{"formula": "TiF4* + AlI3* -> AlFI3* + TiF3* on γ-TiAl(110) with Al termination", "xc": "harmonic transition-state theory on r2SCAN+rVV10//rev-vdW-DF2", "remark": "the same calculation in rev-vdW-DF2 missed its lab check on barriers; the energy of spin polarization is rev-vdW-DF2's; the slab's lower magnetic state isn't used; a reactant or product has no intact minimum", "log10 of the backward rate constant in s⁻¹ (300 °C, per site at unit coverages)": 2.5}
{"formula": "Mo(NtBu)2(NMe2)2 adsorbed on amorphous SiO2 with 4.1 Si-CH3 per nm²", "case": "coverage 0.34 per nm², intact", "xc": "r2SCAN+rVV10", "remark": "not checked against measurements; one small patch, and a learned potential made the glass", "adsorption energy (negative if bound) [eV]": -0.84}
{"formula": "the gas-phase dissociative electron attachment e⁻ + IrO2I2 → IrO2I + I⁻", "xc": "r2SCAN-D4//ωB97X-D3(BJ)", "remark": "not checked against measurements", "thermochemical threshold energy at 0 K [eV]": -2.14}
{"formula": "single Cr atom on suspended single-layer 1H-WS2 with one V_S in the top face", "case": "where it lands from above", "xc": "r2SCAN+rVV10", "Bader charge of Cr [e]": 0.73, "Hirshfeld moment of Cr [μB]": 4.06, "net spin moment [μB]": 4, "shortest Cr-W distance [Å]": 2.72}
{"formula": "N-doped tetragonal (P42/nmc) ZrO2 with N on 3.12% of anion sites and charge-compensating O vacancies on 1.56% of O sites", "case": "clamped to the polar phase's (111) plane at 0% biaxial strain, in its own lowest orientation, Zr32O61N2 cell", "xc": "DFT-LDA", "remark": "not checked against measurements", "shortest edge of the pseudocubic cell [Å]": 5.043, "middle edge of the pseudocubic cell [Å]": 5.044, "longest edge of the pseudocubic cell [Å]": 5.112}
{"formula": "sinoite (Si2N2O)", "case": "vacancy–vacancy defect pair (V_O–V_O), charge -1, spin 1/2, about Cs symmetry, nucleus: Si with 1 O at 1.64 Å and 3 N at 1.72 to 1.73 Å, 3.07 Å from the atom with the most spin, mean of 2 alike", "xc": "HSE06 hybrid DFT", "net spin on the atom (in its Voronoi cell) [electrons]": 0.013, "net s spin on the atom (in its PAW sphere) [electrons]": 0.006, "net p spin on the atom (in its PAW sphere) [electrons]": 0.006}
{"formula": "W (110), bare", "case": "reaction [C5H7O2]* + WCl5 → Cl* + [C5H7O2]WCl4* at a full inhibitor layer of acetylacetone (enol) (bound by Hacac → C5H7O2* + ½ H2; 2.7 per nm²), 1.48 nm² cell", "xc": "rev-vdW-DF2//r2SCAN+rVV10", "remark": "not checked against measurements; from a constrained structure, not a true saddle; the top may be a constrained point on the way into the layer", "transition-state energy (relative to the separated reactants) [eV]": 0.13}
{"formula": "Si(110), with one H on each top Si atom", "case": "etch step (*Si)(*SiH)2SiBr + HF(g) → (*Si)(*SiH)SiBrF + *SiH2 (HF breaking the Si-Si chain bond), 1.25 nm² cell", "xc": "rev-vdW-DF2//r2SCAN+rVV10", "remark": "not checked against measurements", "adsorption energy before reaction (negative if bound) [eV]": -0.23, "reaction energy (from the separated reactants to the product) [eV]": 0.38, "reaction energy (from the separated reactants to the product, at the best site found) [eV]": 0.34}
{"formula": "aqueous equilibrium [Cu(H2O)4]⁺ + C6H6NO6³⁻ ⇌ [Cu(C6H6NO6)(H2O)]²⁻ + 3 H2O", "case": "ligand, in any protonation state: nitrilotriacetate", "xc": "PBE0-D3(BJ)/SMD//B3LYP-D4 with 12 explicit outer waters", "remark": "the same calculation in ωB97M-V/SMD missed its lab check; the method's mean absolute error on like measurements is 2.2 log units", "log10 of the binding constant at 25 °C": 11.4}
{"formula": "monoclinic As2Se3", "sg": "P21/c", "case": "interstitial B", "xc": "r2SCAN+rVV10 with HSE06 band edges", "remark": "a lower state may be missing; such peaks were too low in GaN", "emission peak if radiative (hole capture at charge 0) [eV]": 0.60}
{"formula": "the gas-phase reaction InH2(SiMe3) → InH2 + SiMe3", "xc": "r2SCAN-D4//PBE0-D3(BJ)", "remark": "not checked against measurements", "bond dissociation enthalpy at 298 K [kJ/mol]": 238.0}
{"formula": "the Σ5 (210)[001] symmetric tilt grain boundary in C11b MoSi2", "xc": "PBEsol + Landauer transport", "remark": "the same calculation in r2SCAN missed its lab check on pure metals' clean boundaries; sensitive to the cell, as the crystal has few channels", "specific resistance [fΩ m²]": 6.61, "mean electron reflection probability [%]": 44.4, "Landauer conductance per area [×10¹⁵ S/m²]": 0.06725}
{"formula": "*CH3CH2CH2 → *CH3CHCH2 + *H on Al3Ta(110) (Al-terminated)", "xc": "optB88-vdW//rev-vdW-DF2", "remark": "not checked against measurements", "reaction energy (each species adsorbed separately) [eV]": 0.77}
{"formula": "C", "sg": "Fd-3m", "case": "under a constant hydrostatic pressure of 4 GPa, in tension along [111], other stresses relaxed, stress and strain counted from the hydrostatic state", "xc": "r2SCAN meta-GGA", "transverse strain (perpendicular to the load and to [1-10], at 13.2% tensile strain) [%]": -0.5, "transverse strain (perpendicular to the load and to [1-10], at 13.8% tensile strain) [%]": -0.6, "transverse strain (perpendicular to the load and to [1-10], at 14.4% tensile strain) [%]": -0.6, "transverse strain (perpendicular to the load and to [1-10], at 15% tensile strain) [%]": -0.7}
{"formula": "thermal ALD of RuAl on Al-terminated RuAl(100) from Ru(C6H6)(chd), then Al(N(CH3)2)3, then H2", "case": "doses: 10 Pa for 2 s then 100 Pa for 10 s then 100 Pa for 10 s, with 5 s purges, chd: 1,3-cyclohexadiene", "xc": "a mean-field microkinetic model on optB88-vdW//rev-vdW-DF2 (worse than guessing on published processes)", "remark": "this model missed its lab check; growth from the precursor alone may be false; the model has no sink for the precursor's carbon, so any that stays limits growth; some by-products' volatility is assumed; no growth of RuAl, with solid AlN favoured; that may be false, as this functional puts deposition too far uphill; not yet steady", "net Al growth per cycle (200 °C) [atoms/nm²]": 0.018, "net Ru growth per cycle (200 °C) [atoms/nm²]": 0.00}
{"formula": "amorphous LaAlO3 with one added Al atom", "case": "charge +1, mean over cells", "xc": "r2SCAN meta-GGA", "remark": "not checked against measurements; a learned potential made the glass; a saddle is unconfirmed", "barrier to migrate 10 Å from its lowest site [eV]": 3.44}
{"formula": "TiSi2", "sg": "Fddd", "case": "cobalt replacing silicon (Co_Si)", "xc": "r2SCAN meta-GGA", "remark": "not checked against measurements", "solution energy (against bulk Co and bulk Si) [eV]": 1.44}
{"formula": "gas-phase dissociative ionization e⁻ + Zr(OMe)4(NH3) → Zr(OMe)3(NH3)⁺ + OCH3 + 2 e⁻", "xc": "r2SCAN-D4//ωB97X-D3(BJ)", "remark": "not checked against measurements", "thermochemical threshold energy at 0 K [eV]": 8.93}
{"formula": "gas-phase dissociative electron attachment e⁻ + nHexNH2 → NH2CH2CH2CH2CH2⁻ + C2H5", "case": "parent molecule: hexylamine", "xc": "ωB97M-V//ωB97X-D3(BJ)", "remark": "not checked against measurements", "thermochemical threshold energy at 0 K [eV]": 3.49}
{"formula": "amorphous In-Ga-Zn oxide (In:Ga:Zn = 4:1:1)", "case": "H atom (of a hydroxyl; nearest O at 0.990 and 1.75 Å; its O has In at 2.11 Å (which has 5 O), In at 2.15 Å (5 O)) at interstitial H (charge +1; as a hydroxyl; nearest metals In at 2.6 Å, In at 2.6 Å, In at 2.7 Å, In at 3.2 Å and In at 3.5 Å)", "xc": "HSE06 on r2SCAN geometries", "remark": "such values missed their lab check, which had only other elements; a learned potential made the glass; the structure isn't a minimum in HSE06", "quadrupole coupling C_Q of ²H [MHz]": 0.217, "field-gradient asymmetry η": 0.04}
{"formula": "gaseous CoCl(NH2)", "case": "name: amidochlorocobalt", "xc": "B2GP-PLYP-D3(BJ)//ωB97X-D3(BJ)", "remark": "not checked against measurements; an electronic state is unsure; a ground state's spin is unsure", "adiabatic ionization energy [eV]": 9.27}
{"formula": "wurtzite GaN", "sg": "P6_3mc", "case": "interstitial iridium (Ir_i), net spin 0 μB at charge +1 and 1 μB at charge 0", "xc": "r2SCAN meta-GGA", "mass-weighted displacement ΔQ between the charge states (+1/0) [amu^½ Å]": 8.87, "largest displacement of an atom between the charge states (+1/0) [Å]": 0.52}
{"formula": "Au", "sg": "Fm-3m", "case": "free-standing 0.24 nm thick (111) film, 1 atomic layer, 300 K, current along [10-1]", "xc": "r2SCAN meta-GGA", "remark": "not checked against measurements", "ballistic conductance per width [G₀/nm]": 3.11, "ballistic conductance per cross-sectional area [×10¹⁵ S/m²]": 1.01, "ratio to the bulk's ballistic conductance per area": 1.12, "ratio to the bulk's conductivity (at the same constant relaxation time)": 1.28}
{"formula": "aqueous [Ta(OH)4(H2O)2]⁺", "case": "distorted octahedral, singlet", "xc": "ωB97M-V/SMD//B3LYP-D4 with no outer waters", "lowest Wiberg bond order from Ta to hydroxide": 0.93, "highest Wiberg bond order from Ta to hydroxide": 1.00, "lowest Wiberg bond order from Ta to water": 0.31, "highest Wiberg bond order from Ta to water": 0.33}